First-principles data

* reaction Ru(dmpd)* + H* → Ru* + Hdmpd* on Ru(10-11), Hdmpd: 2,4-dimethyl-1,3-pentadiene, dmpd: 2,4-dimethylpentadienyl: rev-vdW-DF2 (remark: close to its periodic image, so may depend on the cell's size; the saddle is only one stage's, and another may be higher; DFT didn't follow the whole path; an earlier saddle may be higher) Ru-C separation at the saddle point for the dissociating bond 2.70 Å, d(C–H) at the transition state for the incipient bond 1.40 Å, modulus of the imaginary harmonic frequency of the transition structure on a rigid slab 662 cm^-1, total net Bader charge of the adsorbed species in the TS geometry -0.59 e, zero-point vibrational energy correction to the forward reaction barrier -0.06 eV